rhombohedral ScIn2GaO6 (R3) by GGA-PBEsol (remark: doubtful: it includes the strain energy of another functional's geometry) -> energy of formation -2.17 eV per atom
monoclinic ordered In0.75Ga0.25P (Cm) by vdW-DF-cx (remark: doubtful: it includes the strain energy of another functional's geometry) -> energy of formation -0.20 eV per atom